| compound | symmetry | case | method | remark | result |
|---|---|---|---|---|---|
| HgZn3S3Se | P3m1 | - | PET-OMAD-S (machine-learned potential) | - | elastic constant C44 22.81 GPa; Poisson's ratio (Hill average) 0.328; longitudinal speed of sound in a polycrystal 4.284 km/s; transverse speed of sound in a polycrystal 2.169 km/s; elastic Debye temperature 260.6 K |
| KBa2PO | P4/mmm | - | MACE-MPA-0 (machine-learned potential) | - | elastic constant C44 16.89 GPa; Poisson's ratio (Hill average) 0.269; longitudinal speed of sound in a polycrystal 4.300 km/s; transverse speed of sound in a polycrystal 2.418 km/s; elastic Debye temperature 261.3 K |
| ordered Ba₀.₅Ca₀.₅AuP | P3̄m1 | - | PBEsol | - | elastic constant C44 34.57 GPa; Poisson's ratio (Hill average) 0.267; longitudinal speed of sound in a polycrystal 4.006 km/s; transverse speed of sound in a polycrystal 2.257 km/s; elastic Debye temperature 265.3 K |
| TaMoCN | P-3m1 | - | PET-MAD-S 1.6 (machine-learned potential) | - | elastic constant C44 223.7 GPa; Poisson's ratio (Hill average) 0.251; longitudinal speed of sound in a polycrystal 6.501 km/s; transverse speed of sound in a polycrystal 3.750 km/s; elastic Debye temperature 559.5 K |
| ordered Ca₀.₂₅Ba₀.₇₅ | Fm3̄m | - | r2SCAN | - | elastic constant C44 10.36 GPa; Poisson's ratio (Hill average) 0.240; longitudinal speed of sound in a polycrystal 2.344 km/s; transverse speed of sound in a polycrystal 1.371 km/s; elastic Debye temperature 116.4 K |
| rocksaline MgMoN₂ | - | at 12 GPa | PET-OMAD-S (machine-learned potential) | - | elastic constant C44 214.9 GPa; Poisson's ratio (Hill average) 0.207; longitudinal speed of sound in a polycrystal 9.482 km/s; transverse speed of sound in a polycrystal 5.766 km/s; elastic Debye temperature 906.3 K |
| ScAuIn5 | P4/mmm | - | PET-OMAD-S (machine-learned potential) | - | elastic constant C44 10.53 GPa; Poisson's ratio (Hill average) 0.412; longitudinal speed of sound in a polycrystal 3.100 km/s; transverse speed of sound in a polycrystal 1.200 km/s; elastic Debye temperature 142.8 K |
| LiAlSnS₄ (lithium aluminum tin sulfide) | I4̄ | - | SevenNet-l3i5 (machine-learned potential) | - | elastic constant C44 23.49 GPa; Poisson's ratio (Hill average) 0.258; longitudinal speed of sound in a polycrystal 3.973 km/s; transverse speed of sound in a polycrystal 2.269 km/s; elastic Debye temperature 260.1 K |
| HfPdAgAl | F-43m | - | GAM | - | elastic constant C44 80.97 GPa; Poisson's ratio (Hill average) 0.366 |
| Mg2Pb3 | R-3m | - | PET-OMat-S (machine-learned potential) | - | elastic constant C44 5.06 GPa; Poisson's ratio (Hill average) 0.405; longitudinal speed of sound in a polycrystal 2.458 km/s; transverse speed of sound in a polycrystal 0.981 km/s; elastic Debye temperature 108.7 K |
| ordered In₀.₅Ga₀.₅As₀.₇₅Sb₀.₂₅ | R3m | - | PET-OMAD-S (machine-learned potential) | - | elastic constant C44 23.78 GPa; Poisson's ratio (Hill average) 0.283; Vickers hardness (empirical estimate) 4.087 GPa; longitudinal speed of sound in a polycrystal 4.027 km/s; transverse speed of sound in a polycrystal 2.217 km/s; elastic Debye temperature 245.3 K |
| V₅W₄ intermetallic | P3̄m1 | - | PET-MAD-S 1.6 (machine-learned potential) | - | elastic constant C44 72.68 GPa; Poisson's ratio (Hill average) 0.350; longitudinal speed of sound in a polycrystal 4.774 km/s; transverse speed of sound in a polycrystal 2.291 km/s; elastic Debye temperature 314.1 K |
| MgNbPt₂ intermetallic | P4/mmm | - | PBEsol | - | elastic constant C44 119.8 GPa; Poisson's ratio (Hill average) 0.270; longitudinal speed of sound in a polycrystal 4.765 km/s; transverse speed of sound in a polycrystal 2.673 km/s; elastic Debye temperature 354.4 K |
| Zr₂CAs | P6₃/mmc | - | SevenNet-l3i5 (machine-learned potential) | - | elastic constant C44 96.30 GPa; Poisson's ratio (Hill average) 0.288; longitudinal speed of sound in a polycrystal 6.084 km/s; transverse speed of sound in a polycrystal 3.318 km/s; elastic Debye temperature 432.5 K |
| VIrGe (vanadium iridium germanide) | F4̄3m | - | HSE06 | - | elastic constant C44 97.04 GPa; Poisson's ratio (Hill average) 0.332; longitudinal speed of sound in a polycrystal 5.449 km/s; transverse speed of sound in a polycrystal 2.733 km/s; elastic Debye temperature 361.4 K |
| Cd2GeS4 | I-42m | - | MACE-MPA-0 (machine-learned potential) | - | elastic constant C44 19.14 GPa; Poisson's ratio (Hill average) 0.322; longitudinal speed of sound in a polycrystal 3.455 km/s; transverse speed of sound in a polycrystal 1.770 km/s; elastic Debye temperature 199.0 K |
| VTaMoRu intermetallic | P4mm | - | SevenNet-l3i5 (machine-learned potential) | - | elastic constant C44 60.87 GPa; Poisson's ratio (Hill average) 0.397; longitudinal speed of sound in a polycrystal 5.400 km/s; transverse speed of sound in a polycrystal 2.236 km/s; elastic Debye temperature 302.5 K |
| In₂Ga₃AlSb₆ (indium gallium aluminum antimonide) | P3m1 | - | PET-MAD-S 1.6 (machine-learned potential) | - | elastic constant C44 20.57 GPa; Poisson's ratio (Hill average) 0.267; Vickers hardness (empirical estimate) 3.858 GPa; longitudinal speed of sound in a polycrystal 3.880 km/s; transverse speed of sound in a polycrystal 2.187 km/s; elastic Debye temperature 230.6 K |
| ordered Sn₀.₁Ge₀.₂Si₀.₇ | R3m | - | PBEsol | - | elastic constant C44 45.20 GPa; Poisson's ratio (Hill average) 0.251; Vickers hardness (empirical estimate) 7.152 GPa; longitudinal speed of sound in a polycrystal 6.372 km/s; transverse speed of sound in a polycrystal 3.674 km/s; elastic Debye temperature 434.8 K |
| LaNiSiN | P4/nmm | - | PET-OMAD-S (machine-learned potential) | - | elastic constant C44 1.91 GPa; Poisson's ratio (Hill average) 0.435; longitudinal speed of sound in a polycrystal 4.769 km/s; transverse speed of sound in a polycrystal 1.621 km/s; elastic Debye temperature 222.2 K |
| ordered Hf₀.₅Zr₀.₅IrAs | P4̄m2 | - | BEEF-vdW | - | elastic constant C44 65.35 GPa; Poisson's ratio (Hill average) 0.336; longitudinal speed of sound in a polycrystal 4.469 km/s; transverse speed of sound in a polycrystal 2.223 km/s; elastic Debye temperature 276.0 K |
| ordered BaZnGe₀.₅Sn₀.₅ | P6̄m2 | - | MACE-MPA-0 (machine-learned potential) | - | elastic constant C44 22.93 GPa; Poisson's ratio (Hill average) 0.261; longitudinal speed of sound in a polycrystal 3.541 km/s; transverse speed of sound in a polycrystal 2.013 km/s; elastic Debye temperature 213.7 K |
| LiCuS | P-6m2 | - | LDA | - | elastic constant C44 1.22 GPa; Poisson's ratio (Hill average) 0.420 |
| TaZrMn₄ intermetallic | F4̄3m | - | PBEsol | - | elastic constant C44 60.95 GPa; largest spin moment on one atom 0.770 μB; Poisson's ratio (Hill average) 0.376; longitudinal speed of sound in a polycrystal 5.486 km/s; transverse speed of sound in a polycrystal 2.448 km/s; elastic Debye temperature 347.2 K |
| YTi₂Rh₃ intermetallic | P4/mmm | - | PBEsol | - | elastic constant C44 46.09 GPa; Drude plasma energy (mean over directions) 3.273 eV; Drude plasma energy (in the basal plane) 3.702 eV; resistivity times mean free path, ρλ (mean over directions) 13.38 10⁻¹⁶ Ω m²; resistivity times mean free path, ρλ (in the basal plane) 11.24 10⁻¹⁶ Ω m²; resistivity times mean free path, ρλ (along c) 21.65 10⁻¹⁶ Ω m² |
| Au₂SnSb (gold tin antimonide) | R3̄m | - | PET-OMat-S (machine-learned potential) | doubtful: it relaxed to a cell whose proportions differ from the given one's by over 8% | elastic constant C44 35.64 GPa; Poisson's ratio (Hill average) 0.394; longitudinal speed of sound in a polycrystal 2.861 km/s; transverse speed of sound in a polycrystal 1.196 km/s; elastic Debye temperature 140.1 K |
| BaAu₂In intermetallic | R3̄m | - | PET-OMat-S (machine-learned potential) | - | elastic constant C44 13.77 GPa; Poisson's ratio (Hill average) 0.353; longitudinal speed of sound in a polycrystal 2.612 km/s; transverse speed of sound in a polycrystal 1.244 km/s; elastic Debye temperature 136.1 K |
| TlSiP | R3m | - | MACE-MPA-0 (machine-learned potential) | - | elastic constant C44 14.85 GPa; Poisson's ratio (Hill average) 0.353; longitudinal speed of sound in a polycrystal 3.854 km/s; transverse speed of sound in a polycrystal 1.836 km/s; elastic Debye temperature 210.1 K |
| TiMoZn4 | P4/mmm | - | MACE-MPA-0 (machine-learned potential) | doubtful: it relaxed to a cell whose proportions differ from the given one's by over 8% | elastic constant C44 95.60 GPa; Poisson's ratio (Hill average) 0.330; longitudinal speed of sound in a polycrystal 5.047 km/s; transverse speed of sound in a polycrystal 2.544 km/s; elastic Debye temperature 347.1 K |
| LaCu2Al | P63/mmc | - | PET-OMat-S (machine-learned potential) | - | elastic constant C44 22.31 GPa; Poisson's ratio (Hill average) 0.318; longitudinal speed of sound in a polycrystal 4.209 km/s; transverse speed of sound in a polycrystal 2.174 km/s; elastic Debye temperature 267.9 K |
| CsIBr₂ (cesium dibromoiodide) | P6₃/mmc | - | rev-vdW-DF2 | - | elastic constant C44 -0.98 GPa |
| ZnSiO₃ (zinc metasilicate) | R32 | - | rigid-ion Morse (force field) | - | elastic constant C44 44.01 GPa; Poisson's ratio (Hill average) 0.349; longitudinal speed of sound in a polycrystal 7.777 km/s; transverse speed of sound in a polycrystal 3.741 km/s; elastic Debye temperature 603.0 K |